B at the Σ17 (410)[001] symmetric tilt grain boundary in fcc Cu, 1.26 solute atoms per nm² by PBEsol (remark: the same calculation in r2SCAN missed its lab check) → segregation energy at the most stable site, relative to the most stable site in bulk Cu (negative = bound) -1.64 eV
S diffusion along the coincidence interface of Cu(001) with TiN(001), matched at 13:9 surface cells, rotated by 33.7°, TiN strained by 1.5% and 1.5% by r2SCAN (remark: this method missed its lab check; an idealized interface) → segregation energy from the Cu lattice interior, most stable bulk site as reference (negative = stable segregation) -1.50 eV
Al diffusion along the coincidence interface of Cu(111) with two sheets of graphene, matched at 12:13 surface cells, rotated by 16.1°, graphene strained by -1.5% and -1.5% by rev-vdW-DF2 (remark: the same calculation in r2SCAN missed its lab check; an idealized interface) → segregation energy from the Cu lattice interior, most stable bulk site as reference (negative = stable segregation) -0.08 eV
interphase-boundary diffusion of Cl along coincidence-matched Cu(111)/O-terminated α-quartz SiO2(0001), matched at 4:1 surface cells, rotated by 0°, SiO2 strained by 2.8% and 2.8% by PBEsol (remark: the same calculation in r2SCAN missed its lab check; an idealized interface) → segregation energy from the Cu lattice interior, most stable bulk site as reference (negative = stable segregation) -2.07 eV
interphase-boundary diffusion of C along coincidence-matched Cu(111)/N-terminated WC-prototype TaN(0001), matched at 4:3 surface cells, rotated by 30°, TaN strained by -0.6% and -0.6% by PBEsol (remark: the same calculation in r2SCAN missed its lab check; an idealized interface) → segregation energy from the Cu lattice interior, most stable bulk site as reference (negative = stable segregation) -0.29 eV
Mg interface diffusion at the Cu(111) ∥ Ti(0001) CSL interface, matched at 4:3 surface cells, rotated by 30°, Ti strained by -0.6% and -0.6% by r2SCAN (remark: this method missed its lab check; an idealized interface) → segregation energy from the Cu lattice interior, most stable bulk site as reference (negative = stable segregation) 0.00 eV
In diffusion along the Cu(111)/β-Si3N4(0001) coincidence interface, matched at 9:1 surface cells, rotated by 0°, Si3N4 strained by -0.3% and -0.3% by PBEsol (remark: the same calculation in r2SCAN missed its lab check; an idealized interface) → segregation energy from the Cu lattice interior, most stable bulk site as reference (negative = stable segregation) -0.44 eV
Bi diffusion along the coincidence interface of Cu(111) with bcc Ta(110), matched at 14:10 surface cells, rotated by 10.2°, Ta strained by 3.1% and -2.7% by PBEsol (remark: the same calculation in r2SCAN missed its lab check; an idealized interface) → segregation energy from the Cu lattice interior, most stable bulk site as reference (negative = stable segregation) -0.59 eV